First-principles data

| Compound | Space group | Functional | Remark | Formation enthalpy [eV/atom] |
|---|---|---|---|---|
| rhombohedral LiGePSe | #160 | OFR2 | - | -0.48 |
| trigonal HgZn5S3Se3 | #156 | PET-OMat-S (machine-learned potential) | - | -0.63 |
| AgCuIn2 | Amm2 | hybrid DFT (HSE06) | doubtful: it includes the strain energy of another functional's geometry | 0.01 |
| rhombohedral BaPdAgZn | #160 | WC | - | -0.39 |
| monoclinic Ba2CN2BrI | #8 | DFT (LDA) | doubtful: it includes the strain energy of another functional's geometry | -1.57 |
| trigonal Hf2VSSe5 | #156 | DFT-PBEsol | doubtful: it includes the strain energy of another functional's geometry | -1.15 |
| cubic Ni2AuAg | #225 | DFT (r2SCAN) | - | 0.23 |
| SrAgP | P-6m2 | DFT-PBEsol | - | -0.76 |
| tetragonal K2Mg2PBi | #99 | DFT-PBEsol | - | -0.54 |
| Cs2K3NaH4F2 | C2 | DFT-PBEsol | - | -0.99 |
| tetragonal Ta3C2 | #127 | hybrid DFT (HSE06) | - | -0.24 |
| YAgSn | P-6m2 | rSCAN | doubtful: it includes the strain energy of another functional's geometry | -0.61 |
| monoclinic BaSr3Mg2As4 | #8 | r2SCAN+SOC | - | -1.26 |
| MnGe4 | Im-3m | PET-OMat-S (machine-learned potential) | - | 0.15 |
| trigonal ZrTiGeS6 | #156 | rVV10 | - | -1.13 |
| rhombohedral LiCo2IO6 | #146 | hybrid DFT (HSE06) | - | -0.93 |
| orthorhombic BSF | #38 | rVV10 | - | -1.52 |
| hexagonal Al7Sb | #187 | hybrid DFT (HSE06) | - | 0.14 |
| IrTaO4 | I41md | SevenNet-l3i5 (machine-learned potential) | - | -1.84 |
| 2H-BaNiO3 | #194 | DFT (r2SCAN) | - | -1.96 |
| monoclinic Na2Al2S3Te | #5 | SevenNet-0+D3(BJ) (machine-learned potential) | - | -1.14 |
| Pb5Se4Te | R-3m | DFT-PBEsol | - | -0.50 |
| BaPdSiGe2 | I4mm | DFT (LDA) | - | -0.62 |
| tetragonal RuRh3Ga4 | #123 | AM05 | - | -0.65 |
| monoclinic Al4BAs3Sb2 | #8 | PET-OMat-S (machine-learned potential) | - | -0.18 |
| orthorhombic Hg5STe4 | #44 | DFT (r2SCAN) | - | -0.19 |
| tetragonal Zr4C3N | #123 | PET-MAD-S 1.6 (machine-learned potential) | - | -1.32 |
| tetragonal SrMgZn3 | #119 | rSCAN | doubtful: it includes the strain energy of another functional's geometry | -0.19 |
| rhombohedral KMg4Sb3 | #166 | vdW-DF-C09 | - | -0.48 |
| orthorhombic InB6P7 | #44 | MACE-MPA-0 (machine-learned potential) | - | -0.19 |
| hexagonal Ti2CdC | #194 | rev-vdW-DF2 | - | -0.61 |
| LaAgO3 | R-3c | r2SCAN+D3(BJ) | - | -1.91 |